tetragonal La2Pt3ZnSn4 (P-4m2) by optPBE-vdW => mean atomic volume 23.5 A^3/atom
cubic NpO2(111) surface (Fm-3m), d_slab = 12.3 Å by DFT-r2SCAN => surface formation energy 0.95 J/m2
tetragonal InGa2As2Sb (I-4m2) by DFT-r2SCAN => cell length a 4.212 Å, cell parameter along the c axis 17.99 Å
Cs2MnCl4 (C2/m) by DFT-PBEsol => cell length a 7.138 Å, b-axis lattice constant 7.138 Å, cell parameter along the c axis 9.062 Å
HfTeSe4, 2D form by AM05 => IP 5.65 eV
monoclinic YSc5P6 (C2/m) by DFT-HSE06 (remark: doubtful: it includes the strain energy of another functional's geometry) => heat of formation -1.70 eV/atom
NbCr (Pm-3m), (110) surface, 8.7 Å film by MACE-MPA-0 (machine-learned potential) => surface formation energy 2.11 J/m2
tetragonal LaZrAs (P4/nmm), neutral antisite La on the Zr sublattice, relative to the pure elements, supercell of 24 atoms by DFT-r2SCAN => ΔE_f 0.89 eV
tetragonal Ti2CrCo (P4/mmm) by DFT (LDA) => electronic DOS in a window of about ±0.2 eV centered on the Fermi energy 0.939 states/eV per atom, avg. Fermi velocity v_F 2.601 10⁵ m/s
tetragonal Fe2PdNi2(100) surface (P4/mbm), d_slab = 13.5 Å by DFT-PBEsol => work function φ 4.47 eV
LiLuRhSb (Imm2) by SevenNet-0 (machine-learned potential) => bulk modulus 114 GPa
hexagonal Mg3BN3, Er substituting for Mg (4-fold site), 1 in every 24 substituted by DFT-HSE06 (remark: doubtful) => calculated max. energy gap near E_F 1.852 eV, total spin moment per cell 3 Bohr magnetons, maximum site-projected spin moment 2.971 Bohr magnetons